First-principles data

cubic IrBaNaH6 (F-43m, cubic) was studied in DFT (PBEsol), where its PBEsol temperature derivative of pressure at constant volume and 300 K equals 2.60 MPa/K.
Within DFT (PBEsol), D022 Al3Hf is found to have a PBEsol temperature derivative of pressure at constant volume and 300 K of 3.42 MPa/K.